{"compound": "α-cristobalite SiO2(101) with 4.9 single silanols per nm²", "system": "reaction O-Si(SiCl3)Cl2* + H2 → O-SiH(SiCl3)Cl* + HCl (co-reactant's ligand exchange; following O-H* + Si2Cl6 → O-Si(SiCl3)Cl2* + HCl; the grafted Si is bonded to one O of the surface; SiCl3 = trichlorosilyl), 1.63 nm² cell", "method": "r²SCAN+rVV10", "remark": "this method missed its lab check on barriers", "E_act (adsorbed reactants → TS) [eV]": 1.97, "energy of the transition state with respect to the infinitely separated reactants [eV]": 1.89, "E(TS) − E(adsorbed products) [eV]": 1.16, "overall barrier for reaction and desorption, taken as the largest uphill energy difference from any earlier to any later state [eV]": 1.97}
{"compound": "mono-Br-terminated Ge(100)-(2×1) (one Br bonded to each dimer atom)", "system": "etch step (*Ge)2(*GeBr)GeBr + F(g) → (*Ge)2GeBrF + *GeBr• (F• breaking the Ge-Ge dimer bond), 1.28 nm² supercell", "method": "RPBE//r²SCAN+rVV10", "remark": "r2SCAN+rVV10 missed its lab check on barriers; a barrierless path may exist; any barrier to the etchant's arrival is left out; its electronic state is in doubt; semilocal DFT tends to lower or remove radicals' barriers; the saddle covers only a later part of the step", "activation barrier from the start of the path [eV]": 0.42, "ETS relative to the separated reactants [eV]": -2.21}
{"compound": "β-Si3N4(0001) with 6.0 NH2 and 6.0 NH per nm²", "system": "reaction N-SiH(NH2)2* + NH3 → N-Si(NH2)3* + H2 (co-reactant's ligand exchange; following N-H* + SiH2Cl2 → N-SiH2Cl* + HCl and then N-SiH2Cl* + NH3 → N-SiH2(NH2)* + HCl and then N-SiH2(NH2)* + NH3 → N-SiH(NH2)2* + H2; the grafted Si is bonded to one NH of the surface), 1.50 nm² cell", "method": "HSE06-D3(BJ)//r²SCAN+rVV10 with a ωB97M-V cluster correction", "remark": "r2SCAN+rVV10 missed its lab check on barriers; a higher saddle may lie on the way", "E_act (adsorbed reactants → TS) [eV]": 1.66, "energy of the transition state with respect to the infinitely separated reactants [eV]": 1.31, "E(TS) − E(adsorbed products) [eV]": 1.87}
{"compound": "H-covered Si(001)-2×1", "system": "reaction CH3(g) + H* → CH4(g) (abstraction by a radical) at a surface Si atom, 2.36 nm² cell", "method": "HSE06-D3(BJ)//r²SCAN+rVV10 with a ωB97M-V cluster correction", "remark": "r2SCAN+rVV10 missed its lab check on barriers", "E_act (adsorbed reactants → TS) [eV]": 0.21, "energy of the transition state with respect to the infinitely separated reactants [eV]": 0.06, "E(TS) − E(adsorbed products) [eV]": 1.43, "overall barrier for reaction and desorption, taken as the largest uphill energy difference from any earlier to any later state [eV]": 0.21}